DFT results

| Compound | Space group | Case | Theory | Remark | Result | measured |
|---|---|---|---|---|---|---|
| hexagonal HgWSe2 | P-6m2, No. 187 | - | r²SCAN+rVV10 | - | net moment 0.0 μB per atom | - |
| tetragonal LiUN2 | I41/amd, No. 141 | - | HSE | - | calculated least direct gap 2.56 eV | - |
| AgTe3 | Im-3m | - | r²SCAN+rVV10 | - | plasma frequency along a 6.58 eV; plasma frequency along b 6.58 eV; plasma frequency along c 6.58 eV; highest plasma frequency of any direction 6.58 eV | - |
| orthorhombic ZnN2O2F4 | Pmmn, No. 59 | - | HSE | - | calculated band gap 3.1 eV | - |
| trigonal Ba3CaMg5Bi6 | P31m, No. 157 | - | r²SCAN | - | shear modulus 22 GPa; Young's modulus 54 GPa | - |
| trigonal NdCu2BS4 | P3121, No. 152 | - | r²SCAN | 4f moments left out | net moment 0.0 μB per atom | - |
| monoclinic LiBiO2 | P21/c, No. 14 | gap: G0W0 | G0W0@r²SCAN | - | calculated least direct gap by G0W0, before the exciton 3.91 eV | - |
| cubic LiPdAg6 | Fm-3m, No. 225 | - | r²SCAN | - | net moment 0.0 μB per atom | - |
| monoclinic RbNaMgCl4 | P21/c, No. 14 | - | r²SCAN | - | density 2.56 g/cm³; energy above competing phases 31 meV/atom; cohesive energy 3.41 eV/atom | - |
| FeCrO3 | R-3 | (0001) surface | r²SCAN+U | - | surface energy 1.2 J/m² | - |
| monoclinic Ta7Nb11Te24 | P2/m, No. 10 | - | r²SCAN | - | root-mean-square Fermi velocity 2.56 10⁵ m/s; plasma frequency along a 1.69 eV; plasma frequency along b 2.22 eV; plasma frequency along c 1.61 eV; ratio of the highest to the middle plasma frequency in r2SCAN 1.2 | - |
| AlB2-type VB2 | P6/mmm, No. 191 | - | r²SCAN+rVV10 | - | shear modulus 259 GPa; Young's modulus 604 GPa | Young's modulus = 510 GPa |